Computed values

PBEsol run on SiBiTe3, atomically thin sheet finished: E_vac − E_CBM = 3.89 eV
r2SCAN run on ordered Mg0.5Zn0.5O in Pna2_1, no. 33, (100)-oriented surface, d_slab = 5.7 Å finished: E_vac − E_CBM = 3.13 eV
r2SCAN run on ordered CdS0.6Se0.2Te0.2 in Imm2, no. 44, (100)-oriented surface, d_slab = 8.5 Å finished: E_vac − E_CBM = 4.13 eV
r2SCAN run on MgCd2SSe2 in Cmc21, (010) surface, 10.9 Å film finished: E_vac − E_CBM = 4.01 eV
HSE06 run on BaSnF6 in Fm-3m, (001) surface, 4.5 Å film finished: E_vac − E_CBM = 2.35 eV
HSE06 run on TlCdInBr6 in P312, (11-20) surface, 3.5 Å film finished: E_vac − E_CBM = 3.15 eV
PBEsol run on TeO3 in R-3c, (10-10) surface, 5.7 Å film finished: E_vac − E_CBM = 7.62 eV
PBEsol run on SnNb2O6 in C2/c, no. 15, (001)-oriented surface, d_slab = 11.1 Å finished: E_vac − E_CBM = 4.59 eV
r2SCAN run on Sn3O4 in Pbam, no. 55, (100)-oriented surface, d_slab = 10.9 Å finished: E_vac − E_CBM = 4.22 eV
HSE06 run on La2OS2, (010) thin film, roughly 8 angstroms thick, using the ordered phase's crystallographic axes, outermost sulfur atoms replaced by tellurium finished: E_vac − E_CBM = 3.39 eV
HSE06+D3 run on TiS3 in Cmcm, no. 63, atomically thin sheet, 3-layer stack finished: E_vac − E_CBM = 4.70 eV
r2SCAN run on Sr2ZnPAs in P21/m, (100) surface, 7.0 Å film finished: E_vac − E_CBM = 2.47 eV
HSE06 run on CsLaTe2 in R-3m, no. 166, (11-20)-oriented surface, d_slab = 9.4 Å finished: E_vac − E_CBM = 2.30 eV
HSE12 run on In2AlN3 in I-4m2, (100) surface, 10.1 Å film finished: E_vac − E_CBM = 4.08 eV
HISS run on HfPt2O6 in P-31m, no. 162, (10-11)-oriented surface, d_slab = 12.5 Å finished: E_vac − E_CBM = 5.14 eV
r2SCAN run on Sr2HfTe4 in Pbam, (010) surface, 13.1 Å film finished: E_vac − E_CBM = 3.61 eV
N12-SX run on SrS2O6 in R3, no. 146, atomically thin sheet, 3-layer stack finished: E_vac − E_CBM = 1.64 eV
BEEF-vdW run on Cu2HgGeS3Te in Cm, no. 8, (010)-oriented surface, d_slab = 4.0 Å finished: E_vac − E_CBM = 4.53 eV
r2SCAN+D3(BJ)-ATM run on Ca2BiF in P2_1/c, no. 14, (100)-oriented surface, d_slab = 8.8 Å finished: E_vac − E_CBM = 1.92 eV
r2SCAN run on Cd6Se5Te in P31m, no. 157, (10-10)-oriented surface, d_slab = 13.1 Å finished: E_vac − E_CBM = 4.25 eV
PBEsol+D3 run on ordered Cd0.6Hg0.2Zn0.2S in R3m, no. 160, (11-20)-oriented surface, d_slab = 6.1 Å finished: E_vac − E_CBM = 3.84 eV
BEEF-vdW run on KMnCl3 in P4/mbm, no. 127, (100)-oriented surface, d_slab = 6.9 Å (remark: not the ground state) finished: E_vac − E_CBM = 3.78 eV
HSE12s run on ZrSeTe, atomically thin sheet finished: E_vac − E_CBM = 4.95 eV
r2SCAN run on ordered BaSe0.5Te0.5 in Pmmn, no. 59, (010)-oriented surface, d_slab = 10.2 Å finished: E_vac − E_CBM = 2.26 eV